formula & space group & functional & result \\
\hline
Zr₃Co₈Ni & R3m & r2SCAN & ρλ along the worst axis 26.9 ×10⁻¹⁶ Ω m²; degree of spin polarization of the current 66 % \\
La3Cu4P4F2 & I4/mmm & r2SCAN & ρλ along the worst axis 898 ×10⁻¹⁶ Ω m² \\
Ti₂NbC₂ & C2/c & r2SCAN & ρλ along the worst axis 18.4 ×10⁻¹⁶ Ω m² \\
ZnRh₃O₆ & Cmmm & r2SCAN & ρλ along the worst axis 44.4 ×10⁻¹⁶ Ω m²; degree of spin polarization of the current -7 % \\
Ni₈RuPt₂ & P1̄ & r2SCAN & ρλ along the worst axis 11.6 ×10⁻¹⁶ Ω m²; degree of spin polarization of the current 47 % \\
BaMg₂AuGa & I4mm & r2SCAN & ρλ along the worst axis 17.8 ×10⁻¹⁶ Ω m² \\
CoRu₄Ir₄ & I4/mmm & r2SCAN & ρλ along the worst axis 7.47 ×10⁻¹⁶ Ω m²; degree of spin polarization of the current -31 % \\
Zr₄CN & I4₁md & r2SCAN & ρλ along the worst axis 17.5 ×10⁻¹⁶ Ω m² \\
Nb₂Ru₅GaB₂ & P4/mbm & r2SCAN & ρλ along the worst axis 39.6 ×10⁻¹⁶ Ω m² \\
SrNi₆Zn₆ & Immm & r2SCAN & ρλ along the worst axis 22.0 ×10⁻¹⁶ Ω m² \\
LaMg₂Ag₄ & I4/mmm & r2SCAN & ρλ along the worst axis 14.2 ×10⁻¹⁶ Ω m² \\
VMo₂ & C2/m & r2SCAN & ρλ along the worst axis 8.90 ×10⁻¹⁶ Ω m² \\
La₂Cu₄Zn₅ & Fmmm & r2SCAN & ρλ along the worst axis 20.9 ×10⁻¹⁶ Ω m² \\
Ca₂Pt₃InGe₄ & P4̄m2 & r2SCAN & ρλ along the worst axis 19.3 ×10⁻¹⁶ Ω m² \\
HoCuSb2 & P4/nmm & r2SCAN & ρλ along the worst axis 58.1 ×10⁻¹⁶ Ω m² \\
HfMn10Si2 & Cmcm & r2SCAN & ρλ along the worst axis 47.2 ×10⁻¹⁶ Ω m²; degree of spin polarization of the current 4 % \\
Pd₂Ag₃ & P2₁/m & r2SCAN & ρλ along the worst axis 17.4 ×10⁻¹⁶ Ω m² \\
Ti3Ta4W2 & P-1 & r2SCAN & ρλ along the worst axis 14.8 ×10⁻¹⁶ Ω m²; degree of spin polarization of the current 14 % \\
LaAuZn & P6̄m2 & r2SCAN & ρλ along the worst axis 15.3 ×10⁻¹⁶ Ω m² \\
ZrNi₆Al₆ & Immm & r2SCAN & ρλ along the worst axis 28.0 ×10⁻¹⁶ Ω m²; degree of spin polarization of the current -4 % \\
AuGaAl & P4/nmm & r2SCAN & ρλ along the worst axis 13.2 ×10⁻¹⁶ Ω m² \\
Ca2Rh2Zn3Ga & Cm & r2SCAN & ρλ along the worst axis 33.1 ×10⁻¹⁶ Ω m² \\
Fe₂Co₄Ge₂C & I4/mmm & r2SCAN & ρλ along the worst axis 66.4 ×10⁻¹⁶ Ω m² \\
Pt & I4/mmm & r2SCAN & ρλ along the worst axis 7.40 ×10⁻¹⁶ Ω m² \\
La₄SiAs₂Se & P2/m & r2SCAN+rVV10 & ρλ along the worst axis 130 ×10⁻¹⁶ Ω m² \\
La₃Sc₂Ga₄ & C2/m & r2SCAN & ρλ along the worst axis 44.6 ×10⁻¹⁶ Ω m² \\
Ca₂InSbAs & P2₁/m & r2SCAN+rVV10 & ρλ along the worst axis 866 ×10⁻¹⁶ Ω m² \\
BaSrAg10 & Pmmm & r2SCAN & ρλ along the worst axis 20.5 ×10⁻¹⁶ Ω m² \\
BaCuZnP₂ & C2/m & r2SCAN & ρλ along the worst axis 205 ×10⁻¹⁶ Ω m² \\
NpMn2Si2 & I4/mmm & r2SCAN & ρλ along the worst axis 58.1 ×10⁻¹⁶ Ω m² \\
La₃Cu₃Zn & Cmcm & r2SCAN & ρλ along the worst axis 21.4 ×10⁻¹⁶ Ω m² \\
BaCuZn₂ & R3m & r2SCAN & ρλ along the worst axis 32.1 ×10⁻¹⁶ Ω m² \\